First-principles data

amorphous 2:1:2 indium-gallium-zinc oxide, O atom (bonded to 3 In and 1 Ga at 2.08 to 2.25 Å), defect-free quenched configuration #2
functional: r2SCAN
remark: such values missed their lab check; a learned potential made the glass
¹⁷O quadrupolar coupling constant C_Q: 2.61 MHz
η_Q: 0.28

non-crystalline SiO2 with 4.1 surface OH groups per square nanometer, reaction O-H* + ZrCp(NMe2)3 → O-Zr(C5H5)(NMe2)2* + HNMe2 (with further changes of bonds; ZrCp(NMe2)3 = (cyclopentadienyl)tris(dimethylamido)zirconium), 1.45 nm² supercell
functional: ωB97M-V//r²SCAN+rVV10
remark: not checked against measurements; one patch of a glass that a learned potential made; other bonds change too; the slab has a lower form
overall energy change of reaction from isolated reactants to isolated products: -2.20 eV

the reaction CH3OH* → CH2OH* + H* on Al/Rh-terminated RhAl(110)
functional: harmonic transition-state theory on r²SCAN+rVV10//rev-vdW-DF2
remark: the same calculation in rev-vdW-DF2 missed its lab check on barriers
log10 of the rate constant of the forward reaction in s⁻¹ at 200 °C: 4.3
log10 of the rate constant of the forward reaction in s⁻¹ at 300 °C: 5.6
log10 of the rate constant of the forward reaction in s⁻¹ at 400 °C: 6.5
base-10 logarithm of the per-site reverse rate constant in s⁻¹ at 300 °C and unit coverages: 4.8
log10 of the probability of reaction per surface impingement from the gas at 300 °C: -4.0

clean Cu2O(111) surface, ordered monolayer of the alcohol C10H5F17O (R-OH → RO* + H*, R = 1H,1H,2H,2H-perfluorodecyl, H* on a surface anion), coverage 3.23 molecules nm⁻², 1 per surface cell
functional: rev-vdW-DF2
remark: this kind of calculation missed its lab check; such changes were mostly too negative; a non-stoichiometric surface may be more stable; protons moved, so the layer isn't quite the equation's product; includes a rearrangement of the surface
ΔΦ (vacuum level shift, no band bending): -0.51 eV

NiBe (Pm-3m)
functional: LAK
remark: not checked against measurements; the lattice has imaginary phonons at 295 K in one or more functionals
G/A (ballistic) across (001): 0.910 ×10¹⁵ S/m²
G/A (ballistic) across (110): 0.847 ×10¹⁵ S/m²
G/A (ballistic) across (111): 0.863 ×10¹⁵ S/m²
orientation-averaged ballistic conductance per unit area: 0.868 ×10¹⁵ S/m²

Si42C10O64 model of amorphous silicon oxycarbide containing 9 at.% carbon and no hydrogen, reaction Si-O + H2O → Si-OH + H-O of one molecule with one Si-O bond, representative scissile bond of 1.63 Å, attacked Si center 4-fold coordinated by O, departing O 2-fold by Si with a bond angle of 134°
functional: transition-state theory on r²SCAN+rVV10
remark: not checked against measurements; the glass is a bond-switching model; the attacked bond doesn't fully break; no tunnelling or back reaction
log10(A/s⁻¹) at 900 °C (ZPE term included in A): 13.1

Si-I, chromium in an interstitial position paired with a substitutional germanium dopant, charge +1, spin 5/2, about C2v symmetry, nucleus: Cr with 9 Si at 2.47 to 2.76 Å and 1 Ge at 2.78 Å, part of the defect and with the most spin
functional: DD-PBE0 on HSE06 geometries
remark: not checked against measurements
⁵³Cr quadrupole coupling constant: 0.17 MHz

isolated neutral Hf–Ir atom pair, collision: head-on, energy: CM frame, electronic state: lowest found
functional: scalar-relativistic LDA
remark: not checked against measurements
internuclear separation at closest approach for E = 300 eV: 0.978 Å
internuclear separation at closest approach for E = 1000 eV: 0.758 Å
internuclear separation at closest approach for E = 3000 eV: 0.578 Å

the gas-phase dissociative electron attachment e⁻ + C3F6 → CF3CFCF⁻ + F, parent molecule: hexafluoropropene
functional: CCSD(T)//ωB97X-D3(BJ)
remark: not checked against measurements
thermochemical reaction threshold ΔE(0 K): 2.61 eV

imidazole adsorbed on β-Si3N4(0001) with 6.0 NH2 and 6.0 NH per nm², molecular adsorption, coverage 0.67 nm⁻²
functional: r²SCAN+rVV10
shortest hydrogen-to-acceptor distance, N-H···N, with the H from the adsorbate: 1.92 Å
largest change in d(N–H) from the free to the adsorbed molecule: 0.025 Å

a (111) superlattice of perovskite SrTiO3 and BaTiO3, 1 and 3 cation planes in turn, stress-free, space group R3m, pseudocubic axes a ≤ b ≤ c
functional: LDA
remark: not checked against measurements; omits the quantum motion that keeps real SrTiO3 non-polar
average polar displacement of Ti along a: 0.061 Å
mean polar off-centring of titanium along the b axis: 0.064 Å
average c-axis polar displacement of titanium atoms: 0.064 Å

gaseous SnMe2(OH)2⁻, doublet, anion of: dihydroxodimethyltin
functional: ωB97X-D3(BJ)
Hirshfeld charge of the tin atom: 0.28 e
lowest Hirshfeld charge on a single methyl ligand: -0.25 e
maximum Hirshfeld charge on a single methyl ligand: -0.24 e
Hirshfeld group charge of each hydroxido ligand: -0.39 e
Hirshfeld ρ_s(Sn): 0.56
minimum Hirshfeld spin population of an individual coordinated methyl group: 0.03

CH3CCH3/W(110)
functional: rev-vdW-DF2
Bader charge on the adsorbate (net): -0.80 e
adsorbate-induced work function change, one adsorbate per 1.14 nm²: -0.73 eV
top harmonic vibrational frequency of the adsorbed species: 2992 cm^-1

amorphous InGaZnO4 with a low mass density of 5.53 g cm⁻³, O atom (neighbours Ga at 1.83 Å (which has 4 O), Ga at 1.92 Å (4 O), In at 2.06 Å (5 O); 1.38 Å from the defect) at an O vacancy (charge +2; the missing O was bonded to 1 In, 2 Ga and 1 Zn; nearest metals Ga at 2.1 Å, Ga at 2.2 Å, In at 2.5 Å, Zn at 2.8 Å and Ga at 3.7 Å)
functional: HSE06 ΔSCF on r²SCAN geometries
remark: not checked against measurements; a learned potential made the glass; without the cell's charged background, about 0.2 eV higher per unit of positive charge
oxygen 1s core-level binding energy minus its mean value in the film without defects: 0.79 eV

Hf0.5Zr0.5O2:La (Pca2₁, 6.25% cation-site substitution, 1.56% of O sites vacant for charge balance), film orientation (111), biaxial strain -2%, one Hf15Zr15La2O63 SQS, switching path: uniform, polar ↔ spacer layer swap
functional: PBEsol
remark: not checked against measurements
ΔE(reversed − initial), same dopant site occupancy: 31.9 meV per formula unit
spontaneous polarisation along c, taken as half the switched charge: 50.7 μC cm⁻²

gaseous RhH(PF3)⁺, doublet, cation of: hydrido(trifluorophosphine)rhodium
functional: ωB97X-D3(BJ)
zero-point energy E_ZP: 0.499 eV
harmonic wavenumber of the lowest-frequency vibration: 145 cm^-1
highest harmonic frequency ω_max: 2278 cm^-1